DFT results

Compound & Symmetry & Functional & 5d orbital population per La atom (occupied states) & 4f orbital population per La atom (occupied states) & Occupied La 4f band centre relative to E_F [eV] & 3d orbital population per Fe atom (occupied states) & Occupied Fe 3d band centre relative to E_F [eV] & 2p orbital population per C atom (occupied states) \\
\hline
lanthanum iron carbide (La2FeC2) & C2/m, #12 & r²SCAN & 2.1 & 0.2 & -1.86 & 6.6 & -2.59 & 3.2 \\